First-principles data

According to LDA, ZrGe [Cmcm] (biaxial ε∥ = +3%, (001) plane) has an electronic density of states near the Fermi level (within about 0.2 eV) of 0.337 states/eV per atom, a mean Fermi velocity ⟨vF⟩ of 4.330 10⁵ m/s, a strain energy per atom of 23.20 meV atom⁻¹ and a ⟨σ∥⟩ (tension positive) of 6.715 GPa.